Simulation summary

Within rev-vdW-DF2, Hf(CH3OH)(MeCp)2(NH) adsorbed on Hf/N-terminated HfN(100) (remark: a pose with a barely broken bond is lower; some starts fell apart, so it may be short-lived) is found to have a longest Hf-C bond length within the adsorbate of 2.68 Å, a longest C-C bond length within the adsorbate of 1.56 Å, a Hf-O bond length within the adsorbate of 2.70 Å, a C-O bond length within the adsorbate of 1.45 Å and a Hf-N bond length within the adsorbate of 2.09 Å.